{"formula": "Na4Sc3PaTe8", "sg": "R-3m", "xc": "r2SCAN+rVV10", "spontaneous magnetization [T]": 0.007, "P(E_F) [%]": -15}
{"formula": "Ba₂Pd₃Sb₄Sc", "sg": "P-4m2, #115", "xc": "r2SCAN+rVV10", "mean Bader charge on barium atoms [e]": 1.28, "mean Bader charge on scandium atoms [e]": 1.51, "mean Bader charge on palladium atoms [e]": -0.69, "mean Bader charge on antimony atoms [e]": -0.50}
{"formula": "La₂NiS₅Ti", "sg": "Cmc2₁, #36", "xc": "r2SCAN", "bulk modulus B [GPa]": 80.4}
{"formula": "AgAl₇Ca₂", "sg": "P4mm, #99", "xc": "r2SCAN", "silver 4d occupation number per atom": 9.7, "Ag 4d-band center vs. E_F (occupied states) [eV]": -5.82, "aluminum 3p occupation number per atom": 2.4, "Al 3p-band center vs. E_F (occupied states) [eV]": -3.19}
{"formula": "RaZnOS", "sg": "Cmcm", "xc": "r2SCAN shifted to the HSE06 gap", "lowest photon energy with direct absorption coefficient α_dir ≥ 1 μm⁻¹ [eV]": 3.63, "calculated absorption onset energy minus bandgap [eV]": 0.33, "lowest photon energy with direct absorption coefficient α_dir ≥ 10 μm⁻¹ [eV]": 4.34, "direct contribution to the absorption coefficient at 589 nm [per μm]": 0.00, "limiting efficiency of a 0.5-micrometre-thick solar cell based on the direct absorption spectrum [%]": 1.3}
{"formula": "NaPuSn2Cl8", "sg": "P-1", "xc": "r2SCAN+U", "volume per atom [Å3/atom]": 30.0}
{"formula": "Ni₈P₂Si", "sg": "Immm, #71", "xc": "r2SCAN", "Re(ε) at 633 nm": -7.8, "ε_2 at 633 nm": 18}
{"formula": "pyrite-type GeN2", "sg": "Pa-3", "xc": "HSE06", "calculated bandgap [eV]": 3.86}
{"formula": "orthorhombic F₃Y", "xc": "r2SCAN shifted to the HSE06 gap", "lowest photon energy with direct absorption coefficient α_dir ≥ 1 μm⁻¹ [eV]": 10.39, "calculated absorption onset energy minus bandgap [eV]": 0.13, "lowest photon energy with direct absorption coefficient α_dir ≥ 10 μm⁻¹ [eV]": 10.66, "direct contribution to the absorption coefficient at 589 nm [per μm]": 0.00, "limiting efficiency of a 0.5-micrometre-thick solar cell based on the direct absorption spectrum [%]": 0.0}
{"formula": "Ag₄Mg₅Ni", "sg": "P4/mmm, #123", "xc": "r2SCAN", "Ni 3d partial density of states at the Fermi level per eV per Ni atom": 0.73, "Ag 4d partial density of states at the Fermi level per eV per Ag atom": 0.028}
{"formula": "Rb2LaNdS4", "sg": "P2/m", "xc": "r2SCAN+rVV10", "volume per atom [Å3/atom]": 29.7}
{"formula": "Al₂MgO₄", "sg": "Imma, #74", "experimental value": "Al2MgO4 (spinel, Fd-3m): formation enthalpy = -3.404 eV/atom (298.15 K, activity-corrected Al-Mg melt equilibrium)", "xc": "r2SCAN", "ΔH_f [eV per atom]": -3.21}
{"formula": "I₆SnTh", "sg": "P-31c, #163", "xc": "r2SCAN+rVV10", "volume per atom [Å3/atom]": 43.4}
{"formula": "Al₅CoV", "sg": "P4/mmm, #123", "xc": "r2SCAN", "unscreened Drude plasma frequency ħω_p [eV]": 3.13, "minimum Drude plasma frequency over polarization directions [eV]": 2.92, "lowest plasmon excitation energy [eV]": 17.30, "solar absorptance of an opaque sample [%]": 47, "visible light transmittance of a 10 nm film [%]": 26, "bandwidth of hyperbolic dispersion [eV]": 0.00}
{"formula": "AgC₂Na₃O₆", "sg": "C2/m, #12", "xc": "r2SCAN", "ΔH_f [eV per atom]": -1.58}
{"formula": "Cl₆IrLi₂", "sg": "R-3, #148", "xc": "r2SCAN+rVV10", "C15 [GPa]": 1.7}
{"formula": "Cl₆Cs₂GaV", "sg": "Fm-3m, #225", "xc": "HSE06", "magnitude of the largest V magnetic moment within atomic spheres [Bohr magnetons]": 1.77}
{"formula": "S₅Sr₂TeZn", "sg": "Cmc2₁, #36", "xc": "r2SCAN", "zinc 3d occupation number per atom": 10, "VBM-referenced center of mass of the occupied Zn 3d partial DOS [eV]": -6.16, "tellurium 5s occupation number per atom": 1.9, "VBM-referenced center of mass of the occupied Te 5s partial DOS [eV]": -11.36, "tellurium 5p occupation number per atom": 3.0, "sulfur 3p occupation number per atom": 5.1}
{"formula": "AlPtRuSc", "sg": "Pmmm, #47", "case": "99Ru Mössbauer spectrum", "xc": "r2SCAN", "Ru isomer shift relative to Ru metal [mm/s]": -0.44, "electric quadrupole interaction parameter eQV_zz for ruthenium [mm/s]": 0.38, "EFG V_zz (Ru) [×10²¹ V/m²]": 4.92, "quadrupole asymmetry parameter for ruthenium": 0.90}
{"formula": "NaSbSr", "sg": "P-62m, #189", "xc": "r2SCAN+rVV10 shifted to the HSE06 gap", "calculated absorption onset energy minus bandgap [eV]": 0.33, "lowest photon energy with direct absorption coefficient α_dir ≥ 10 μm⁻¹ [eV]": 2.39, "direct contribution to the absorption coefficient at 589 nm [per μm]": 4.4, "limiting efficiency of a 0.5-micrometre-thick solar cell based on the direct absorption spectrum [%]": 25.1}
{"formula": "LiO₆PuSr₂", "sg": "P2₁/c, #14", "xc": "r2SCAN", "d_NN(Pu–O) [Å]": 1.99, "d_NN(Li–O) [Å]": 2.14, "d_NN(Sr–O) [Å]": 2.52}
{"formula": "Rh₅Ti₃", "sg": "Cmmm, #65", "xc": "r2SCAN", "perceptual lightness L*": 80, "redness (a*)": 1, "color parameter b*": -3, "C*_ab": 3}
{"formula": "Co₃Cu₂Ho", "sg": "P6/mmm, #191", "xc": "r2SCAN", "first-neighbor distance r(Co–Co) [Å]": 2.42, "d_NN(Co–Cu) [Å]": 2.48, "d_NN(Ho–Cu) [Å]": 2.80}
{"formula": "As₃GeLa₈Te₄", "sg": "R-3m, #166", "xc": "r2SCAN+rVV10", "lanthanum 5d occupation number per atom": 2.0, "lanthanum 4f occupation number per atom": 0.2, "La 4f-band center vs. E_F (occupied states) [eV]": -2.16, "germanium 4s occupation number per atom": 1.3, "Ge 4s-band center vs. E_F (occupied states) [eV]": -7.73, "germanium 4p occupation number per atom": 3.0}